DFT results

An O atom (in a molecule with no bond to the surface; bonded to H and C; donating an H bond to O) of intact adsorbed acetic acid on hydroxylated α-Al2O3(0001) surface with 15.3 bridging OH groups per nm² (coverage = 0.73/nm2) was studied in PBEsol ΔSCF on r²SCAN+rVV10 geometries, where its EB(O 1s) (adsorbate-free surface E_vac = 0, calibrated to one experimental line) equals 537.56 eV and its binding energy offset of the oxygen 1s photoemission peak from the substrate's own peak equals 3.22 eV.